Simulation summary

## tetragonal Au6AgV (P4/mmm)
r²SCAN results
heat of formation: -0.04 eV atom⁻¹

## monoclinic ZnCaP2O7 (P21/c)
r²SCAN results
average Bader charge of Ca: 1.70 e
average Bader charge of Zn: 1.43 e
average Bader charge of P: 3.88 e
average Bader charge of O: -1.55 e